{"formula": "2H-MoSe2", "sg": "P63/mmc", "case": "Fe on Mo's site", "xc": "r2SCAN+rVV10", "Q_Bader(Fe), q = +1 [e]": 0.68, "Q_Bader(Fe), q = 0 [e]": 0.71, "Q_Bader(Fe), q = -1 [e]": 0.83, "Q_Bader(Fe), q = -2 [e]": 0.88}
{"formula": "B-Nb2O5", "sg": "C2/c, no. 15", "case": "Fe_{i}", "xc": "r²SCAN", "Q_Bader(Fe), q = +5 [e]": 1.98, "Q_Bader(Fe), q = +3 [e]": 1.85, "Q_Bader(Fe), q = +2 [e]": 1.56, "Q_Bader(Fe), q = +1 [e]": 1.38, "Q_Bader(Fe), q = 0 [e]": 1.28}